Calculated properties

At the r²SCAN level, AcCmV2O8 [I-4m2, No. 119] shows a Cm spin moment magnitude (with SOC) of 6.34 μ_B and a net μ_spin (SOC) of 6.83 μB per formula unit.
At the r2SCAN+rVV10 level, KBaUS4 [I4mm] shows a modulus of the U atomic spin moment with SO coupling of 1.05 μ_B.
At the r²SCAN level, Rb2Pu3O8(TeO3)2 [P-1] shows a modulus of the Pu atomic spin moment with SO coupling of 1.52 μ_B and a net μ_spin (SOC) of 1.88 μB per formula unit.
At the r²SCAN level, MnAg3Au12 [P4/mmm] shows a modulus of the Mn atomic spin moment with SO coupling of 4.37 μ_B.
According to r2SCAN+rVV10, ZrKTe2 [R3m, No. 160] has a modulus of the Zr atomic spin moment with SO coupling of 0.21 μ_B and a net μ_spin (SOC) of 0.34 μB per formula unit.
According to r2SCAN+rVV10, EuBa2I6 [P-62m, No. 189] has a modulus of the Eu atomic spin moment with SO coupling of 6.93 μ_B and a net μ_spin (SOC) of 6.98 μB per formula unit.
According to r²SCAN, CoFeTa [Imma, No. 74] has a modulus of the Ta atomic spin moment with SO coupling of 0.23 μ_B, a modulus of the Fe atomic spin moment with SO coupling of 2.36 μ_B, a modulus of the Co atomic spin moment with SO coupling of 1.28 μ_B and a net μ_spin (SOC) of 3.08 μB per formula unit.
At the r2SCAN+rVV10 level, Ba2NiPaS5 [Cmc21] shows a modulus of the Ni atomic spin moment with SO coupling of 0.80 μ_B.
At the r2SCAN+U+rVV10 level, CuN4H12I4 [C2/m, No. 12] shows a modulus of the Cu atomic spin moment with SO coupling of 0.67 μ_B and a net μ_spin (SOC) of 1.00 μB per formula unit.
At the r²SCAN level, PuNa2O3 [C2/c, No. 15] shows a modulus of the Pu atomic spin moment with SO coupling of 3.42 μ_B and a net μ_spin (SOC) of 3.86 μB per formula unit.
At the r²SCAN level, CrMn2Tl2S6 [C2/m, No. 12] shows a modulus of the Mn atomic spin moment with SO coupling of 3.50 μ_B, a modulus of the Cr atomic spin moment with SO coupling of 2.76 μ_B and a net μ_spin (SOC) of 9.98 μB per formula unit.
According to r2SCAN+rVV10, TiNpCsS4 [P-1, No. 2] has a modulus of the Np atomic spin moment with SO coupling of 3.46 μ_B.
At the r2SCAN+rVV10 level, PaCe3Tl3S8 [R-3m, No. 166] shows a modulus of the Ce atomic spin moment with SO coupling of 0.99 μ_B and a modulus of the Pa atomic spin moment with SO coupling of 0.77 μ_B.
According to r2SCAN+rVV10, MnSb2S4 [C2/m] has a modulus of the Mn atomic spin moment with SO coupling of 4.29 μ_B.
According to r2SCAN+U, Mn3Sn(PO4)6 [P1] has a modulus of the Mn atomic spin moment with SO coupling of 2.53 μ_B.
According to r2SCAN+U+rVV10, CuSr2O2I2 [I4/mmm, No. 139] has a modulus of the Cu atomic spin moment with SO coupling of 0.58 μ_B.